Calculated properties

According to r²SCAN, C on Si's site next to interstitial Cl in diamond cubic Si (Fd-3m) (charge +1, C1 symmetry) has a minimum C-Si bond distance at the defect in the 64-site cell with one k-point of 1.935 Å, a mean Cl–Si distance over 2 neighbors of the defect Cl atom in a 64-site cell with one k-point of 2.140 Å and a net spin magnetic moment of 0 μ_B.